## orthorhombic Bi3InO7 (C2221)
the Bethe-Salpeter equation for an X-ray absorption spectrum (on r²SCAN's bands) results
remark: at one of O's 5 sites
X-ray absorption cross section at the first maximum of the oxygen K edge from the Bethe–Salpeter equation: 1.48 Mb